First-principles data

Task: estimate the derived from AMSET without the carriers' screening of phonons (r²SCAN's bands fitted to HSE06's, with spin-orbit coupling), and from the phonons' Boltzmann equation (r²SCAN+rVV10) result for chalcopyrite silver indium sulfide (space group I-42d, no. 122) (temperature: 600, bands: hse06, carriers: holes, doping: 19).
Answer: peak figure of merit with holes at 600 K for the lattice scaled from 300 K 0.93

Task: estimate the HSE06 result for CaMg18BeSe19S (space group P3m1, no. 156).
Answer: computed least direct gap 1.77 eV

Task: estimate the AMSET without the carriers' screening of phonons (r²SCAN's bands fitted to HSE06's, with spin-orbit coupling) result for digallium pentatelluride (space group I4/m, no. 87) (temperature: 600, bands: hse06, carriers: holes, doping: 19).
Answer: share of polar phonons in the pure crystal's scattering of holes at 600 K 87 %, rate at which polar phonons scatter holes in the pure crystal at 600 K 124.7 per ps and Seebeck coefficient with 10¹⁹ holes per cm³ at 600 K by AMSET 482 μV/K

Task: estimate the r²SCAN+rVV10 result for W2TeSeS2 (space group Cm, no. 8).
Answer: lattice thermal conductivity along a at 300 K by the Boltzmann equation in r2SCAN 40.31 W/(m K), lattice thermal conductivity along b at 300 K by the Boltzmann equation in r2SCAN 45.86 W/(m K), lattice thermal conductivity along c at 300 K by the Boltzmann equation in r2SCAN 10.78 W/(m K), free path beyond which half of the heat is carried at 300 K by the Boltzmann equation in r2SCAN 195.6 nm, mean lattice thermal conductivity with one isotope of each element at 300 K by the Boltzmann equation in r2SCAN 30.71 W/(m K) and share of the heat-carrying phonons' scattering that is by four-phonon collisions at 300 K by the Boltzmann equation in r2SCAN 1.8 %

Q: What does Boltzmann equation in PET-MAD, on a structure that the potential relaxed and DFT didn't give for vanadium pentoxide (space group C2/c, no. 15) (temperature: 300)?
A: The share of the lattice thermal conductivity that is tunnelling between modes at 300 K by the Boltzmann equation in a learned potential is 10.92 %, the share of the heat-carrying phonons' scattering that is by four-phonon collisions at 300 K by the Boltzmann equation in a learned potential is 5.2 %, the free path beyond which half of the heat is carried at 300 K by the Boltzmann equation in a learned potential is 12.8 nm, the lattice thermal conductivity along a at 300 K by the Boltzmann equation in a learned potential is 8.07 W/(m K), the lattice thermal conductivity along b at 300 K by the Boltzmann equation in a learned potential is 5.82 W/(m K) and the lattice thermal conductivity along c at 300 K by the Boltzmann equation in a learned potential is 4.76 W/(m K).
Experimentally, V2O5 (Pmmn) has a thermal conductivity of 4.4 W/(m K) (298 K).

Q: What does r2SCAN give for η-Zr3V3O?
A: The magnetic moment is 0.14 μB/atom.

Q: What does r2SCAN give for YNi4As2 (space group P4_2/mnm, no. 136)?
A: The resistivity at 300 K is 41.1 μΩ cm.

Task: estimate the MPB, on r²SCAN with the gap of HSE06 result for aluminum orthoborate (space group C2/c, no. 15).
Answer: shortest wavelength at which a waveguide's dispersion is anomalous 446 nm

Task: estimate the PBEsol result for RuZn5 (space group Immm, no. 71).
Answer: magnetic moment 0.00 μB/atom

Q: What does r2SCAN give for Ag2ZnGeTe4 (space group I-4, no. 82)?
A: The magnetic moment is 0.00 μB/atom.

Task: estimate the r²SCAN+rVV10 result for a (111)-oriented LaY2C4 surface (space group C2/m, no. 12).
Answer: surface energy 1.08 J/m2

Task: estimate the HSE06 result for CuSbTeSe (space group P2_1/m, no. 11).
Answer: computed band gap 0.93 eV

Q: What does r2SCAN give for Ge9O3N10 (space group P2_1/m, no. 11)?
A: The shear modulus is 51 GPa and the Young's modulus is 135 GPa.

Q: What does Boltzmann transport with scattering in proportion to the density of states (r²SCAN's bands fitted to HSE06's, with spin-orbit coupling) give for CsNaSn2Sb2 (space group P3m1) (temperature: 600, bands: hse06, doping: 19)?
A: The Seebeck coefficient with 10¹⁹ electrons per cm³ at 600 K, with scattering in proportion to the density of states is -257 μV/K and the Seebeck coefficient with 10¹⁹ holes per cm³ at 600 K, with scattering in proportion to the density of states is 154 μV/K.

Q: What does r²SCAN+rVV10 give for a (111)-oriented Cs6Ta5ReOCl4F30 surface (space group P1, no. 1) (remark: perhaps lowered by a distortion)?
A: The surface energy is 0.20 J/m2.

Task: estimate the r2SCAN result for Nb17V6Tc8O16 (space group I4/mmm).
Answer: volume 12.9 Å³/atom

Q: What does r2SCAN give for MgZn2P2 (space group P-3m1, no. 164)?
A: The electronic permittivity by r2SCAN is 10.59.

Q: What does r²SCAN+U give for AlV3O6F2 (space group Pmmn)?
A: The shear modulus is 91 GPa and the Young's modulus is 229 GPa.

Task: estimate the linear response in r²SCAN result for NdTh (space group R-3m, no. 166).
Answer: electron-phonon coupling λ 1.02

Task: estimate the r2SCAN result for HgGe5Si2SbAs (space group P3m1, no. 156).
Answer: density 5.36 g/cm³, energy above competing phases 63 meV/atom and cohesive energy 3.42 eV/atom

Q: What does r²SCAN+U give for Mg4VO5 (space group P6_3/mmc, no. 194)?
A: The free path beyond which half of the heat is carried at 300 K by the Boltzmann equation in r2SCAN+U is 22.7 nm, the share of the heat-carrying phonons' scattering that is by four-phonon collisions at 300 K by the Boltzmann equation in r2SCAN+U is 9.5 % and the rise in the lattice thermal conductivity in r2SCAN+U at 300 K with one isotope of each element is 10.2 %.

Q: What does Boltzmann equation in PET-OMat, on a structure that the potential relaxed and DFT didn't give for EuTa2WSe6 (space group P-6) (temperature: 300)?
A: The mean lattice thermal conductivity at 300 K by the Boltzmann equation in a learned potential is 5.41 W/(m K), the lattice thermal conductivity in its best direction at 300 K by the Boltzmann equation in a learned potential is 6.90 W/(m K), the lattice thermal conductivity in its worst direction at 300 K by the Boltzmann equation in a learned potential is 2.44 W/(m K), the ratio of the best direction's lattice thermal conductivity to the worst's at 300 K by the Boltzmann equation in a learned potential is 2.82, the mean lattice thermal conductivity with one isotope of each element at 300 K by the Boltzmann equation in a learned potential is 5.52 W/(m K) and the mean width of the phonons, as a share of their frequency, at 300 K by the Boltzmann equation in a learned potential is 0.52 %.

Q: What does Boltzmann equation in PET-OMat, on a structure that the potential relaxed and DFT didn't give for nickel sulfate (space group Cmcm, no. 63) (temperature: 300)?
A: The share of the lattice thermal conductivity that is tunnelling between modes at 300 K by the Boltzmann equation in a learned potential is 3.11 %, the share of the heat-carrying phonons' scattering that is by four-phonon collisions at 300 K by the Boltzmann equation in a learned potential is 8.4 %, the free path beyond which half of the heat is carried at 300 K by the Boltzmann equation in a learned potential is 20.8 nm, the lattice thermal conductivity along a at 300 K by the Boltzmann equation in a learned potential is 9.12 W/(m K), the lattice thermal conductivity along b at 300 K by the Boltzmann equation in a learned potential is 7.30 W/(m K) and the lattice thermal conductivity along c at 300 K by the Boltzmann equation in a learned potential is 6.04 W/(m K).

Q: What does r²SCAN+rVV10 give for Hf4NbRhBi2 (space group I4/mcm, no. 140)?
A: The volume is 20.9 Å³/atom.

Q: What does HSE06 give for Na12Li4In4GeTe12 (space group I23)?
A: The computed band gap is 1.92 eV.

Q: What does r²SCAN+rVV10 give for a (0001)-oriented SbTe4 surface (space group R-3m, no. 166)?
A: The surface energy is 0.27 J/m2.

Task: estimate the PBEsol result for a (10-11)-oriented Y2Cu3Zn8Al6 surface (space group R-3m, no. 166).
Answer: surface energy 1.23 J/m2

Task: estimate the r2SCAN result for BaGaO3 (space group Cmcm, no. 63).
Answer: bulk modulus 110 GPa

Q: What does r2SCAN give for π-tin selenide?
A: The magnetic moment is 0.00 μB/atom.

Task: estimate the r2SCAN result for the (100) surface of TiRuRhAl (space group F-43m).
Answer: surface energy 2.98 J/m2

Task: estimate the r2SCAN result for the (010) surface of LiGaGe2N4 (space group Pmn21).
Answer: ionization potential 5.39 eV

Task: estimate the r²SCAN+rVV10 result for TiCoSi (space group P-62m, no. 189).
Answer: magnetic moment 0.00 μB/atom